Computed values

formula & symmetry & functional & remark & maximum zone-center phonon frequency (no LO-TO splitting) [1/cm] \\
\hline
CaSn2Te3 & P-3m1, trigonal & PBEsol & without LO-TO splitting & 185 \\
Pd4Ni2Ge2Si & Amm2 & PET-OMat-S (machine-learned potential) & without LO-TO splitting & 357 \\
TiNiAl2 & P3m1 & EAM (force field) & without LO-TO splitting & 293 \\
RbLi2F3 & I4/mmm & PBEsol & without LO-TO splitting & 462 \\
Ta4GaAlC2 & P-6m2 & PET-OMAD-S (machine-learned potential) & without LO-TO splitting & 680 \\
Ru4FeGa5 & P4/mmm, tetragonal & r²SCAN & doubtful; without LO-TO splitting & 249 \\
TiNbMnRu & F-43m, cubic & PBEsol & without LO-TO splitting & 261 \\
Au2AgIn2 & Pmmn, orthorhombic & r²SCAN & without LO-TO splitting & 160 \\
MgSc4C2S & P-6m2, hexagonal & PET-OMat-S (machine-learned potential) & without LO-TO splitting & 511 \\
Au3Cu2 & I4/mmm, tetragonal & PBEsol & without LO-TO splitting & 202 \\
HfCoNiIn & F-43m, cubic & PET-OMat-S (machine-learned potential) & without LO-TO splitting & 193 \\
Sc2SbBi & Pbcm & PET-OMat-S (machine-learned potential) & without LO-TO splitting & 254 \\
La3Cu & P4/mmm, tetragonal & PBEsol & without LO-TO splitting & 111 \\
HgZn4S4Se & Imm2 & Stillinger-Weber (force field) & without LO-TO splitting & 456 \\
Fe3Co3Ni & I4mm, tetragonal & PET-OMat-S (machine-learned potential) & without LO-TO splitting & 290 \\
Hf2PdCu2 & P4/mbm, tetragonal & PBEsol & without LO-TO splitting & 273 \\
Ti2Zn5Si & Pbam & r²SCAN & without LO-TO splitting & 366 \\
V5Ru2 & C2/m, monoclinic & PBEsol & without LO-TO splitting & 342 \\
TiFe2Co5 & I4/mmm & PET-OMat-S (machine-learned potential) & without LO-TO splitting & 290 \\
ScZrSnC & P6_3mc, hexagonal & PBEsol & without LO-TO splitting & 531 \\
LaZrSi & P4/nmm, tetragonal & PET-MAD-S 1.6 (machine-learned potential) & without LO-TO splitting & 242 \\
Ti2Pd2Sn & R-3m & PBEsol & without LO-TO splitting & 224 \\
Fe7Ga3 & C2/m, monoclinic & PET-OMat-S (machine-learned potential) & without LO-TO splitting & 273 \\
Sr2Ga3 & Fdd2, orthorhombic & PET-OMat-S (machine-learned potential) & without LO-TO splitting & 164 \\